{"compound": "reaction RhF₆(g) + SiH₃N(CH₃)₂(g) → Rh(N(CH₃)₂)F₅(g) + SiH₃F(g) (ligand exchange)", "method": "ωB97X-D3(BJ)", "TS entropy relative to separated reactants at 298 K and 1 bar, quartet path [J/(mol K)]": -135.3, "zero-point part of the activation enthalpy, quartet route, from infinitely separated reactants [kJ mol⁻¹]": -3.8}
{"compound": "bare AlN(101̄0) surface", "system": "C atom (in C2H5; bonded to 3 H and C) of the adsorbed product of the step ZnEt2 → ZnEt* + Et*, surface coverage 1.08 nm⁻²", "method": "HSE06 ΔSCF on r²SCAN+rVV10 geometries", "remark": "its lab check passed, but had no case like this; the product may have lower forms", "binding energy E_b of the carbon 1s level with respect to the vacuum level of the surface without adsorbates (calibrated to one measured line) [eV]": 289.53}
{"compound": "TiAlN₂", "space_group": "I4₁/amd", "system": "Cᵢ migration, at rest C takes a site of N and pushes that atom out, at the highest saddle for diffusion within the (001) plane, C next to 2 Al and 2 N and 4 Ti", "method": "r2SCAN meta-GGA", "energy ħω of the lower of the two C modes transverse to the diffusion path (frozen lattice) [meV]": 72, "higher vibrational energy ħω of C perpendicular to the migration path (host atoms fixed) [meV]": 129}
{"compound": "C_Si near the 4H-SiC(11̄00)/SiO₂ interface", "system": "1.3 Å deep in the 4H-SiC at interface 2, bonded to 3 C atoms and 1 O atoms", "method": "TASK", "remark": "one site in one model; one charge is only metastable; includes a wider rearrangement of the stack; its rebonding leaves an atom further out short of a bond; the same calculation in HSE06 missed its lab check", "E_t − E_v (+2/+1), 4H-SiC [eV]": -2.11}
{"compound": "amorphous multicomponent oxide with In, Ga and Zn cations in a mole ratio of 2:1:3", "system": "O atom (bonded to 2 Ga and 1 Zn; 3.23 Å from the defect) at an O vacancy (charge +2; the missing O was bonded to 2 In and 2 Zn; nearest metals Zn at 2.1 Å, In at 2.3 Å, In at 2.3 Å, Zn at 2.4 Å and Zn at 3.5 Å)", "method": "LAK on r²SCAN geometries", "remark": "such values missed their lab check; a learned potential made the glass; the sign means little, as η is near 1", "C_Q (e²qQ/h) of ¹⁷O [MHz]": -4.11}
{"compound": "the reaction Co(CH2CHCH2)(CO)3* → Co(CH2CHCH)(CO)3* + H* on Co/Si-terminated CoSi(100) precovered with 20.5 Co per nm²", "system": "1.56 nm² cell", "method": "harmonic transition-state theory on r²SCAN+rVV10//rev-vdW-DF2", "remark": "the same calculation in rev-vdW-DF2 missed its lab check on clean surfaces' barriers; the energy of spin polarization is rev-vdW-DF2's; an adsorbed state may be short-lived; it may split as it lands; DFT didn't follow the whole path; the slab's lower magnetic state isn't used; may be too fast, as any rise to the separated fragments isn't counted", "decadic logarithm of the forward rate coefficient in s⁻¹ at 200 °C": 5.3, "decadic logarithm of the forward rate coefficient in s⁻¹ at 300 °C": 6.7, "decadic logarithm of the forward rate coefficient in s⁻¹ at 400 °C": 7.7}
{"compound": "4H-SiC", "system": "beryllium substituting for silicon next to sulfur substituting for carbon (BeSi–SC), 4H polytype, charge +1, spin 1/2, on the hexagonal site of Si and the quasi-cubic site of C, about C1 symmetry, nucleus: Si with 4 C at 1.87 to 1.90 Å, 1.87 Å from the atom with the most spin", "method": "HSE06 hybrid DFT", "spin density integrated over the atom's Voronoi cell [electrons]": 0.006, "s-orbital spin population in the atom's PAW sphere [electrons]": -0.003, "PAW-sphere p spin population of the atom [electrons]": -0.003, "d-projected spin magnetization within the atom's PAW sphere [electrons]": 0.010}
{"compound": "CH₃F on clean monoclinic HfO₂(1̄11)", "system": "molecularly adsorbed at 0.76 per nm²", "method": "r²SCAN+rVV10", "remark": "not checked against measurements", "electronic adsorption energy ΔE_ads, exothermic negative [eV]": -0.80}
{"compound": "oxidation of the Ge–Si bond in the SiGe cluster model Ge(SiH₃)₂(OH)-SiH₃ by H₂O₂ in aqueous solution", "system": "microsolvated by 3 additional H2O, c(etchant) = 1 mol/L, oxidation in multiple steps", "method": "ωB97M-V/C-PCM//B3LYP-D4", "remark": "this method missed its lab check", "Gibbs energy at 25 °C of intermediate 1 (bond not yet cleaved) with respect to the infinitely separated reactants [kJ mol⁻¹]": 85.2, "relative Gibbs free energy of intermediate 2 vs. separated reactants, target bond still intact, at 25 °C [kJ mol⁻¹]": 47.5, "Gibbs energy of the third intermediate relative to the separated reactants, with the bond broken and nothing in its place, 25 °C [kJ mol⁻¹]": 43.2, "Gibbs energy of the fourth transition state relative to the separated reactants (Ge-O forms and O-O breaks, 25 °C) [kJ/mol]": 71.9, "ΔG_PC relative to isolated reactants (T = 25 °C) [kJ mol⁻¹]": -425.9}
{"compound": "monoclinic Ga₂O₃", "system": "calcium substituting for gallium next to the gallium vacancy (CaGa–VGa), first Ga site 4-coordinate by O, mean 1.84 Å, second Ga site 6-coordinate by O, mean 2.00 Å, spin-only moments 1 μB (charge +1) and 2 μB (charge 0)", "method": "DD-r²SCAN", "remark": "the same atoms are lower as another defect; the spin is unsure; may be a broken-symmetry spin state; the carrier's state changes on the way, so the curve is extrapolated; from an extrapolated curve; such barriers missed their lab check, and real ones can be far lower", "classical electron-capture energy barrier from the crossing of the configuration-coordinate curves, initial charge +1 [eV]": 0.91}
{"compound": "α-cristobalite SiO2(101) with 4.9 single silanols per nm²", "system": "band of the torsion of CH3 bonded to C (mixed with the skeletal bend at N bonded to two C and Hf; 2 modes per cell) at the reacting site after the step O-H* + Hf(NEt2)4 → O-Hf(NEt2)3* + HNEt2, 1.6 nm² cell", "method": "rev-vdW-DF2", "remark": "such values missed their lab check in r2SCAN+rVV10; the product may have lower forms; less sure, as it couples to atoms that were held", "harmonic vibrational frequency (intensity-weighted average) [cm-1]": 304}
{"compound": "the reactant complex of the gas-phase protolysis ScCp2Cl + HCOOH → Sc(HCOO)CpCl + CpH", "system": "singlet", "method": "ωB97X-D3(BJ)", "entropy difference ΔS vs. free reactants (298 K, 1 bar) [J/(mol K)]": -181.2, "r_Cl–H (extra reactant–reactant bond) [Å]": 1.94, "Mayer bond index of the additional Cl–H bond joining the two reactants": 0.21, "Hirshfeld charge of the first reactant fragment [e]": -0.11}
{"compound": "CH₃OH* dissociation into CH₃* and OH* on O-precovered Rh(111) (11.9 O/nm²)", "system": "in-plane cell area 1.01 nm²", "method": "RPBE//rev-vdW-DF2", "activation energy (E_a) relative to the adsorbed reactant state [eV]": 2.75, "reverse barrier referenced to the products adsorbed separately [eV]": 1.55, "E_a,app (from the gas-phase reactant) [eV]": 2.64, "E_TS(covered) − E_TS(clean), both relative to the gas phase [eV]": 0.68}
{"compound": "F-covered GaAs(110) at a coverage of 22.2 F atoms/nm², starting from the clean surface", "system": "removal of one surface atom as AsF3(g), surface area of 1.35 nm² per cell", "method": "RPBE//r²SCAN+rVV10", "remark": "not checked against measurements; a rebuilt layer, which a real surface needn't reach; an upper bound", "ΔE_removal at the most favorable site found, with any ligands drawn from the surface [eV]": 0.38}
{"compound": "amorphous multicomponent oxide with In, Ga and Zn cations in a mole ratio of 1:3:6", "system": "O atom (bonded to 1 In, 1 Ga and 2 Zn; 3.37 Å from the defect) at interstitial H (charge +1; as a hydroxyl; nearest metals Ga at 2.4 Å, Zn at 2.6 Å, Zn at 2.6 Å, Ga at 2.8 Å and Zn at 3.1 Å)", "method": "r2SCAN meta-GGA", "remark": "not checked against measurements; a learned potential made the glass; without the cell's charged background, about 0.2 eV higher per unit of positive charge; with the core hole its sign may differ", "initial-state O 1s core-level binding energy shift relative to the O average in the defect-free film [eV]": 0.35, "initial-state chemical shift of the O 1s XPS binding energy from the same atom's defect-free value [eV]": 0.20}
{"compound": "reaction Ru(chd)(CO)3(g) + 2 O2(g) → Ru(s) + C6H6(g) + 3 CO2(g) + H2O(g)", "system": "chd: 1,3-cyclohexadiene", "method": "ωB97M-V with measured sublimation enthalpies", "remark": "this method missed its lab check", "ΔH(298 K) of reaction [eV]": -10.11}
{"compound": "reaction TiO(CH3CH(CH3)O)3* → Ti(CH3CH(CH3)O)3* + O* on N/Ti-terminated TiN(100)", "method": "harmonic transition-state theory on r²SCAN+rVV10//rev-vdW-DF2", "remark": "the same calculation in rev-vdW-DF2 missed its lab check on barriers", "decadic logarithm of the forward rate coefficient in s⁻¹ at 200 °C": -15.1, "decadic logarithm of the forward rate coefficient in s⁻¹ at 300 °C": -10.0, "decadic logarithm of the forward rate coefficient in s⁻¹ at 400 °C": -6.4}
{"compound": "Si₂Cl₆(ad) → 2 SiCl₃(ad) on Si-terminated TaSi₂(101̄2), precovered with 15.7 F per nm²", "system": "in-plane cell area 1.53 nm²", "method": "rev-vdW-DF2", "remark": "this method missed its lab check on clean surfaces' barriers; the surface itself rearranges; the layer rearranges into a lower form than its reference; the layer has a lower arrangement that the search missed; the barrier may be far too high, as the path may not begin at the reactant's lowest pose; counts from the reactant's rearranged layer; the top may be too high, as its layer is in a higher form than the reactant's; the search may have missed a lower arrangement of the layer; may include a further rebuilding of the surface; further bonds break past the saddle", "activation energy (E_a) relative to the adsorbed reactant state [eV]": 4.19}
{"compound": "interstitial chlorine in amorphous gallium zinc oxide (Ga:Zn = 2:1)", "system": "at a site where it rests at charge -1 as a chloride ion, with Cl bonded to Ga at 2.21 Å, Fermi level at the conduction band minimum, against ½Cl2", "method": "HSE06 hybrid DFT", "remark": "a learned potential made the glass; not checked against measurements; one site in one model", "formation energy in charge state -1 [eV]": -1.83}
{"compound": "hawleyite (CdS)", "system": "bismuth substituting for sulfur (BiS)", "method": "DD-RSH-CAM", "remark": "spin-orbit coupling matters here, and is left out; an unsure finite-size correction; this method missed its lab check", "trap level E_t − E_v (+5/+3) [eV]": 0.42, "trap depth E_c − E_t (+5/+3) [eV]": 2.26}
{"compound": "reaction of the HF₂⁻ anion with Ga(OH)F(H₂O)–OGa(OH)₂(H₂O) (model compound for Ga₂O₃) that cleaves the Ga–O linkage in water", "system": "microsolvated by 3 extra waters, 1 mol/L etchant, metal binds the entering ligand first", "method": "ωB97M-V/SMD//B3LYP-D4", "remark": "this method missed its lab check; includes the metal's uptake of water; the metal may hold too few waters; forms with a further bridge, which can be much lower, were left out", "electronic energy of the entrance-channel complex relative to the separated-reactant asymptote [kJ mol⁻¹]": -110.9, "ΔE‡_el (separated reactants → TS1, Ga-F bond formation) [kJ mol⁻¹]": -89.7}
{"compound": "vacancy-compensated Mg-doped Hf₀.₂₅Zr₀.₇₅O₂ (monoclinic, P21/c) with 6.25% Mg on cation sites and 3.12% vacancies on O sites", "system": "zero stress, one Zr₂₃Hf₇Mg₂O₆₂ special quasirandom structure (SQS)", "method": "HSE06 hybrid DFT", "remark": "not checked against measurements", "shortest lattice parameter of the pseudocubic cell [Å]": 5.145, "middle pseudocubic lattice parameter [Å]": 5.167, "largest of the three pseudocubic cell lengths [Å]": 5.306}
{"compound": "wurtzite GaN", "space_group": "P63mc", "system": "Mg on Ga's site next to interstitial F, charge 0, atom: N with 1 F at 1.51 Å and 3 Ga at 1.96 to 2.01 Å, 1.5 Å from the defect", "method": "PBEsol ΔSCF on r²SCAN geometries", "remark": "such values missed their lab check; less sure, as charge may have moved towards the hole", "N 1s BE shift vs. pristine crystal [eV]": 1.93}
{"compound": "InGaZnO₄", "space_group": "P2/m", "system": "lithium substituting for zinc next to fluorine at an interstitial site (Li_Zn–Fᵢ), row-wise ordering of Ga and Zn, pseudo-C1 defect with charge q = -1 and electron spin S = 1/2", "method": "PBEsol on HSE06 geometries", "net unpaired spin on all fluorine atoms combined [electrons]": 0.08, "net unpaired spin on all gallium atoms combined [electrons]": -0.01, "net unpaired spin on all indium atoms combined [electrons]": 0.00, "net unpaired spin on all lithium atoms combined [electrons]": 0.00, "net unpaired spin on all oxygen atoms combined [electrons]": 0.89, "net unpaired spin on all zinc atoms combined [electrons]": 0.04}